DFT results

Task: estimate the r2SCAN+rVV10 result for monoclinic Ge3SeS2(001) (P2_1/m) (S-terminated, with Ge beneath, from the bulk band edges).
Answer: IP 5.12 eV

Q: What does hybrid DFT (HSE06) give for monoclinic Ba2Ca(HPO4)2(H2PO4)2(011) (P2_1/c) (BaHO2-terminated, with HO beneath, from the bulk band edges)?
A: The IP is 7.93 eV.

Task: estimate the DFT (r2SCAN) result for tetragonal Mg2SnGeP4(001) (I-4) (terminated by a half-occupied layer of P, with MgGe beneath, from the bulk band edges).
Answer: IP 5.72 eV

Task: estimate the hybrid DFT (HSE06) result for tetragonal KNaNdNbO5(100) (P4/nmm) (terminated by 2 O, with KNaNdNbO beneath, from the bulk band edges) (remark: 4f levels left out).
Answer: IP 5.04 eV

Q: What does hybrid DFT (HSE06) give for the (100) surface of In7AlAs8 (F-43m) (ending in half a plane of In over 4 As, from the bulk band edges)?
A: The IP is 4.89 eV.

Q: What does hybrid DFT (HSE06) give for trigonal SrCa2O3(10-11) (P-3m1) (terminated by a half-occupied layer of Sr, with O beneath, from the bulk band edges)?
A: The IP is 4.16 eV.

Q: What does hybrid DFT (HSE06) give for the (102) surface of Ag2AlBSe4 (I-4) (ending in 2 Se over Ag2AlBSe, from the bulk band edges)?
A: The IP is 6.20 eV.

Task: estimate the r2SCAN+U result for monoclinic Ca2CoWO6(001) (P2_1/c) (Ca2O2-terminated, with 2 O beneath, from the bulk band edges).
Answer: IP 4.31 eV

Task: estimate the r2SCAN+rVV10 result for monoclinic In2Se5(001) (Cc) (Se-terminated, with Se and In beneath, from the bulk band edges).
Answer: IP 5.54 eV

Task: estimate the hybrid DFT (HSE06) result for monoclinic Sr2TmTaO6(10-1) (P2_1/c) (O-terminated, with O and O beneath, from the bulk band edges) (remark: 4f levels left out).
Answer: IP 7.05 eV

Q: What does hybrid DFT (HSE06) give for the (10-10) surface of LiMnFeF6 (P321) (ending in half a plane of F over half a plane of F and F, from the bulk band edges)?
A: The IP is 8.29 eV.

Q: What does DFT (r2SCAN) give for monoclinic SnB2S4(010) (P2_1/c) (S-terminated, with B beneath, from the bulk band edges)?
A: The IP is 5.69 eV.

Task: estimate the r2SCAN+rVV10 result for the (210) surface of Ga3AlSb4 (P-43m) (ending in half a plane of Sb over 2 Ga, from the bulk band edges).
Answer: IP 4.62 eV

Q: What does hybrid DFT (HSE06) give for alpha-magnesium hydride(101) (H-terminated, with Mg beneath, from the bulk band edges)?
A: The IP is 6.81 eV.

Q: What does hybrid DFT (HSE06) give for the (10-1) surface of SrCa(O2)2 (C2) (ending in 2 O over SrCa, from the bulk band edges)?
A: The IP is 5.67 eV.

Q: What does r2SCAN+rVV10 give for orthorhombic C2H6N4O4PRb(010) (Fdd2) (terminated by H (out of NH), with NH (out of NH2), CO, O, H (out of NH2), NH, RbP, N (out of NH) and NH2 beneath, from the bulk band edges)?
A: The IP is 5.91 eV.

Q: What does r2SCAN+rVV10 give for the (100) surface of PdGeSeS2 (C2/m) (ending in S over S and Pd, from the bulk band edges)?
A: The IP is 6.03 eV.

Q: What does hybrid DFT (HSE06) give for monoclinic SrSnSiO5(10-2) (C2/c) (terminated by 2 O, with SrSnSiO beneath, from the bulk band edges)?
A: The IP is 7.69 eV.

Task: estimate the hybrid DFT (HSE06) result for the (101) face of stibnite (antimony sulfide) (S-terminated, with S beneath, from the bulk band edges).
Answer: IP 6.28 eV

Q: What does r2SCAN+rVV10 give for orthorhombic BaSnS3(001) (Pnma) (terminated by a half-occupied layer of S, with Sn, S, Ba, S, S, Ba, S, Sn and 2 S beneath, from the bulk band edges)?
A: The IP is 6.29 eV.

Task: estimate the DFT (r2SCAN) result for orthorhombic Ba3Sc(CO3)F7(221) (Cmcm) (F-terminated, with O beneath, from the bulk band edges).
Answer: IP 6.90 eV

Task: estimate the hybrid DFT (HSE06) result for trigonal SrMgCoF6(10-10) (P-31c) (terminated by a half-occupied layer of Sr2F4, with MgCo beneath, from the bulk band edges).
Answer: IP 6.73 eV

Q: What does DFT (r2SCAN) give for rock-salt yttrium mononitride(100) (Fm-3m) (YN-terminated, with YN beneath, from the bulk band edges)?
A: The IP is 3.41 eV.

Q: What does r2SCAN+rVV10 give for triclinic C15H16AgN3O3S(100) (P-1) (terminated by H (out of CH3S), with a half-occupied layer of H, C, a half-occupied layer of H, CH2S (out of CH3S) and C beneath, from the bulk band edges)?
A: The IP is 5.03 eV.

Task: estimate the DFT (r2SCAN) result for the (001) surface of Gd5Y11O24 (P1) (ending in YO2 over Y2O2, from the bulk band edges).
Answer: IP 5.14 eV

Task: estimate the r2SCAN+U result for monoclinic manganese selenite(001) (P2_1/c) (MnO-terminated, with O beneath, from the bulk band edges).
Answer: IP 5.92 eV

Task: estimate the hybrid DFT (HSE06) result for orthorhombic yttrium indium oxide(001) (Pnma) (terminated by 2 O, with O beneath, from the bulk band edges).
Answer: IP 6.72 eV

Task: estimate the r2SCAN+U result for α-manganese orthogermanate(100) (Mn-terminated, with 2 O beneath, from the bulk band edges).
Answer: IP 4.70 eV

Q: What does r2SCAN+rVV10 give for the (010) surface of Sn(SCN)F (Pnma) (ending in Sn(SCN)F over Sn(SCN)F, from the bulk band edges)?
A: The IP is 5.70 eV.

Q: What does r2SCAN+rVV10 give for the (20-1) surface of Ag2Ga2TeSe3 (C2) (ending in Ag over Se, from the bulk band edges)?
A: The IP is 5.36 eV.

Task: estimate the r2SCAN+rVV10 result for monoclinic Sr3Si2As4(11-1) (C2/c) (SrAs-terminated, with Sr beneath, from the bulk band edges).
Answer: IP 2.76 eV

Task: estimate the r2SCAN+rVV10 result for triclinic CaAg2F6(011) (P-1) (F-terminated, with 2 F beneath, from the bulk band edges).
Answer: IP 7.78 eV